Computed values

According to LDA, Nb1 O4 Rh1 (space group No. 13) has a calculated smallest direct gap of 0.438 eV.
According to HISS+SOC, CsGaCl3 (space group P-1) has a calculated smallest direct gap of 5.550 eV.
At the HSE06 level, a (11-20) film of Cs2KI3 (about 10 Å thick ({110} on the underlying cubic axes), with Rb for the outermost Cs) shows a calculated smallest direct gap of 4.420 eV.
At the HSE06 level, the Hg2 S1 Te2 Zn1 (100) surface (space group No. 119) (10.9 Å film) shows a calculated smallest direct gap of 1.269 eV.
At the HISS level, the Be1 N2 O1 Sr3 (110) surface (space group No. 123) (5.3 Å film) shows a calculated smallest direct gap of 2.054 eV.
According to r²SCAN, the Al2 In3 P3 Sb2 (010) surface (space group No. 8) (8.4 Å film) has a calculated smallest direct gap of 1.585 eV.
According to HSE06+D3, a free-standing 2D crystal of S2 Se4 Sn2 Ti1 (space group No. 12) (1 layer) has a calculated smallest direct gap of 1.202 eV.
According to HSE12+SOC, the Au1 C2 Rb1 (110) surface (space group No. 123) (6.3 Å film) has a calculated smallest direct gap of 3.362 eV.
According to PBEsol, the Cl6 Hg1 Pd1 Tl2 (100) surface (space group No. 12) (10.3 Å film) has a calculated smallest direct gap of 1.542 eV.
At the r²SCAN level, the Be1 Te4 Zn3 (100) surface (space group No. 121) (6.0 Å film) shows a calculated smallest direct gap of 0.925 eV.
According to HSE06+D3, a free-standing 2D crystal of F6 In1 Rh1 (space group No. 12) (2 layers) has a calculated smallest direct gap of 4.038 eV and a direction-averaged hole mass mh (harmonic mean) of 4.668 m₀.
According to HSEsol, the Mg3 S1 Se2 (100) surface (space group No. 71) (7.6 Å film) has a calculated smallest direct gap of 2.362 eV.
According to GW (G0W0 from r2SCAN), BaSrMgAs2 (space group Cmc21) has a calculated smallest direct gap of 1.887 eV.
According to r2SCAN+D3(BJ), the Cu1 S3 Sr1 Y1 (010) surface (space group No. 11) (7.7 Å film) has a calculated smallest direct gap of 2.027 eV.
At the evGW0@PBEsol level, the Pb1 S2 (010) surface (space group No. 58) (10.5 Å film) shows a calculated smallest direct gap of 1.568 eV.
At the HSE06 level, Pb1 Sn2 Te3 (space group No. 71) shows a calculated smallest direct gap of 0.467 eV.
According to LDA, I2 O1 Th1 (space group No. 160) has a calculated smallest direct gap of 1.352 eV.
According to PBEsol, the Al2 O6 Sr1 Ti1 (100) surface (space group No. 15) (7.8 Å film) has a calculated smallest direct gap of 4.470 eV.
At the HSE06 level, Au1 Cs2 Cu1 I6 (space group No. 139) shows a calculated smallest direct gap of 1.613 eV.
At the WC level, the Cd2 Hg1 Mg1 Te4 (11-20) surface (space group No. 160) (4.6 Å film) shows a calculated smallest direct gap of 2.217 eV.
According to HISS+SOC, the As1 Ir1 Te1 (010) surface (space group No. 29) (6.2 Å film) (remark: doubtful: the step to a band edge, which was taken from another method's bands, may not hold here) has a calculated smallest direct gap of 1.568 eV.
At the HSE06 level, the Sr1 Te3 (100) surface (space group No. 113) (3.9 Å film) shows a calculated smallest direct gap of 1.734 eV.
At the HSEsol level, the Hf1 La1 O6 Sb1 (11-20) surface (space group No. 149) (8.1 Å film) shows a calculated smallest direct gap of 4.176 eV.
According to HSE06, the (010) surface of Y4N2S2Se (space group C2/m) (3.8 Å film) has a calculated smallest direct gap of 3.158 eV.